Simulation summary

When Al(CH3O)I2* dissociation to Al(CH3O)I* + I* on the (110) face of Al-terminated D0₂₃ (ZrAl3-type) ZrAl3 is calculated with optB88-vdW//rev-vdW-DF2 (remark: the same calculation in rev-vdW-DF2 missed its lab check), the activation energy from the adsorbed reactant is 0.05 eV and the ETS − E(gas-phase reactant) is -3.00 eV.
When the band of the torsion of OH bonded to Ga (mixed with the Ga-O stretch of OH bonded to two Ga; the lower in wavenumber of 2 such; 2 modes per cell) on hydroxylated β-Ga2O3(010) (5.8 terminal OH/nm², 5.8 bridging OH/nm²) (in-plane cell area of 1.4 nm²) is calculated with r2SCAN+rVV10 (remark: not checked against measurements; noisy force constants; less sure, as it couples to atoms that were held), the integrated IR absorption intensity per cell, polarised along the surface normal is 3.0 km/mol.
When thermal ALD of CoSi on Co/Si-terminated CoSi(100) from Co(iPr-amd)2, then SiCl4, then H2 (doses: 10 Pa for 2 s then 100 Pa for 10 s then 100 Pa for 10 s, with 5 s purges, iPr-amd: N,N'-diisopropylacetamidinate) is calculated with a mean-field microkinetic model on r2SCAN+rVV10//rev-vdW-DF2 (worse than guessing on published processes) (remark: this model missed its lab check; growth from the precursor alone may be false; the precursor already loosens a ligand as it lands; the model has no sink for the precursor's carbon, so any that stays limits growth; the precursor may be bound too weakly, as this method favours another spin; the slab's lower magnetic state isn't used; near this end, the deposit may be partly another silicide or the metal), the lower limit of the ALD temperature window (scanned from 50 to 400 °C) is 325 °C.
When the reaction 1/2 Cl2(g) → Cl(surface) on Cl-adsorbed Rh(100) (θ = 10.5 Cl/nm², initially adsorbate-free surface) (surface area of 1.15 nm² per cell) is calculated with r2SCAN+rVV10 (remark: this method missed its lab check; its electronic state is in doubt; r2SCAN+rVV10's magnetism here may be an artefact), the mean differential reaction energy over the range from zero to this coverage is -2.04 eV and the mean ΔE_rxn from 7.0 nm⁻² up to this coverage is -1.18 eV.
We ran DFT (r2SCAN) on the bound Ar–vacancy pair, with the vacancy on the Ir site, in orthorhombic IrSi in No. 62 (Ar surrounded by 1 Ir and 5 Si, with matrix Si pushed off the regular sites) and found that its ħω_min of the three Ar normal modes (frozen host) is 24 meV, its energy quantum of the second-highest of the three localised argon vibrations with the host held fixed is 26 meV and its vibrational quantum hν of Ar in a rigid host (stiffest of three modes) is 44 meV.
We ran ωB97M-V/C-PCM//B3LYP-D4 on the cleavage of the Ti–O bond by aqueous F⁻ in the Ti(OH)2F-OTi(OH)3 cluster model of TiO2 (3 additional explicit waters, etchant concentration 1 mol/L, via initial coordination of the entering group to the metal) (remark: this method missed its lab check; includes the metal's uptake of water; the metal may hold too few waters; forms with a further bridge, which can be much lower, were left out) and found that its Gibbs free energy of association of the separated reactants into the reactant complex at 25 °C is -23.3 kJ/mol, its free energy of the Ti–F bond-forming transition state TS1 relative to the isolated reactants at 25 °C is -9.3 kJ/mol and its Gibbs energy of the 2nd intermediate with respect to the infinitely separated reactants at 25 °C (bond retained, new group other than water coordinated to the metal) is -35.6 kJ/mol.
We ran r2SCAN on HSE06 geometries on Ta on Ti's site in rutile TiO2 in P42/mnm (charge 0, spin 1/2, about C2v symmetry, nucleus: Ti with 6 O at 2.00 to 2.03 Å, with the most spin) (remark: hardly checked against measurements for such a metal; the defect's images may have set the spin's place; much of the isotropic part may be the PAW potential's error; the orbital term is left out, and may be large; in a test radical the isotropic part was over 25% off the all-electron value) and found that its isotropic hyperfine parameter a for ⁴⁷Ti is 8.39 MHz.
We ran hybrid DFT (HSE06) on an added S atom (bonded to 1 Si at 2.00 Å; 2.7 Å into the amorphous SiO2 from the interface) at a Si dangling bond (backed by three O) with added S (charge -1; 2.9 Å into the amorphous SiO2 from the interface) in a stack of SiO2/Si(001) stack (remark: one small model of the interface) and found that its net charge on S from ground-state IAO population analysis is -0.72 e.
We ran rev-vdW-DF2 on the reaction Ti(N(CH3)2)2Cl2* → Ti(CH3NCH2)(N(CH3)2)Cl2* + H* on Al-terminated γ-TiAl(110) precovered with 3.7 CH3CH(CH2)CH3 per nm² (in-plane cell area 1.37 nm²) (remark: this method missed its lab check on clean surfaces' barriers; the barrier may be too high, as the path starts above the reactants' lowest state; the surface itself rearranges; the layer rearranges into a higher form than its reference, and a lower one may exist; may include a further rebuilding of the surface) and found that its ETS − E(gas-phase reactant) is 1.53 eV.
When the decomposition of SiBrCl2* to SiCl2* and Br* on the Sc/Si-terminated (010) surface of ScSi indexed with c < a < b is calculated with r2SCAN+rVV10//rev-vdW-DF2 (remark: the same calculation in rev-vdW-DF2 missed its lab check), the activation energy from the adsorbed reactant is 0.09 eV.
When the reaction SiH3CH3* → CH3* + SiH3* on Si-terminated tetragonal MoSi2(112) precovered with 2.4 (CH3)3CN per nm² (1.65 nm² cell) is calculated with RPBE//rev-vdW-DF2 (remark: a structure isn't fully relaxed; the barrier may be too low, as DFT didn't follow the whole path), the reverse activation energy relative to the separately adsorbed products is 1.87 eV and the ETS − E(gas-phase reactant) is 2.37 eV.
We ran r2SCAN+rVV10 on a rutile TiO2 supercell (16 formula units) with 1 Sc and 1 P substituting for Ti atoms (most favourable arrangement found, vanishing stress tensor, Fmm2) (remark: not checked against measurements) and found that its effective number of neighbours coordinating phosphorus is 6, its maximum displacement d_max of P from its ideal site is 0.00 Å, its ⟨Sc–X⟩ bond length is 2.082 Å, its minimum bond length around Sc is 2.069 Å, its effective number of neighbours coordinating scandium is 6 and its maximum displacement d_max of Sc from its ideal site is 0.01 Å.